{"formula": "homogeneous gas-phase protolytic reaction between GeH4 and CH3OH producing GeH3OCH3 and H2", "xc": "ωB97X-D3(BJ)", "entropy of the singlet transition state relative to the separated reactants at 298 K and 1 bar [J/(mol K)]": -127.8, "change in zero-point energy on going from the free reactants to the singlet transition state [kJ mol⁻¹]": -5.9}
{"formula": "MoO2Cl2* → MoO2Cl* + Cl* on Mo(321) already carrying 10.8 × 10¹⁴ H adatoms/cm²", "case": "periodic surface cell of 1.11 square nanometres", "xc": "harmonic transition-state theory on optB88-vdW//rev-vdW-DF2", "remark": "the same calculation in rev-vdW-DF2 missed its lab check on clean surfaces' barriers; a pose with a barely broken bond is lower; an adsorbed state may be short-lived; it may split as it lands; the layer rearranges into a higher form than its reference, and a lower one may exist; may be too fast, as any rise to the separated fragments isn't counted", "log10 k_fwd (s⁻¹) at 200 °C": 13.0, "log10 k_fwd (s⁻¹) at 300 °C": 13.0, "log10 k_fwd (s⁻¹) at 400 °C": 13.0}
{"formula": "AlMe3 adsorbed on fluorinated rutile TiO2(110), with 5.2 terminal F and 5.2 bridging F per nm²", "case": "molecular adsorbate, areal density 0.87 nm⁻²", "xc": "r2SCAN+rVV10", "remark": "the gap nearly closes, so it's sensitive to the cell and method; the surface is metastable, as it has a lower form; at best metastable, as a reacted form is lower in r2SCAN+rVV10", "surface deformation energy [eV]": 0.03, "adsorbate distortion energy [eV]": 0.03, "interaction energy between the distorted adsorbate and distorted surface [eV]": -0.46, "nonlocal dispersion component of E_ads [eV]": -0.30}
{"formula": "chlorinated α-Al2O3(0001), with 5.1 terminal Cl and 5.1 bridging OH per nm²", "case": "surface Al atom (bonded to 3 O and Cl; 2.1 Å below the surface's top heavy atom; one of 7 alike)", "xc": "HSE06 ΔSCF on r2SCAN+rVV10 geometries", "remark": "its lab check passed, but had no case like this", "Al 2p3/2 CLS relative to the substrate component [eV]": -0.11}
{"formula": "tetragonal intermetallic TiAl", "sg": "P4/mmm, no. 123", "case": "H diffusing interstitially, over-barrier hopping only, along the fastest axis, (001) in-plane", "xc": "r2SCAN+rVV10 + harmonic transition-state theory on rescaled r2SCAN geometries and vibrations", "remark": "not checked against measurements; run without spin, though r2SCAN would give the crystal moments", "log₁₀ D (D in m²/s) at 100 °C": -14.1, "log₁₀ D (D in m²/s) at 400 °C": -10.5, "log₁₀ D (D in m²/s) at 800 °C": -8.9, "apparent activation energy of the diffusion coefficient at 400 °C [eV]": 0.58, "log10 of the diffusion pre-exponential factor D_0 (m²/s) at 400 °C": -6.1}
{"formula": "F⁺ fragment ion production via e⁻ + CH2FCH2 → C2H4 + F⁺ + 2e⁻ in the gas phase", "case": "parent molecule: 2-fluoroethyl radical", "xc": "r2SCAN-D4//ωB97X-D3(BJ)", "remark": "not checked against measurements", "E_th (thermochemical, 0 K) [eV]": 19.79}
{"formula": "tetragonal (P42/nmc) Hf0.5Zr0.5O2:Y with Y at a cation-site fraction of 6.25% and compensating V_O at an O-site fraction of 1.56%", "case": "σ = 0, single SQS configuration, Hf15Zr15Y2O63", "xc": "r2SCAN", "remark": "the same calculation in r2SCAN+rVV10 missed its lab check", "orientationally averaged static dielectric constant, clamped cell": 59.1, "smallest principal component of the clamped static dielectric tensor": 20.5, "intermediate principal component of the static permittivity tensor (clamped)": 66.7, "greatest principal value of the static relative permittivity tensor at zero strain change": 90.2}
{"formula": "the gas-phase reaction V(vinyl)4 → VH(vinyl)3 + C2H2", "xc": "CCSD(T)//PBE0-D3(BJ)", "remark": "not checked against measurements", "reaction enthalpy at 298 K [kJ mol⁻¹]": 159.5}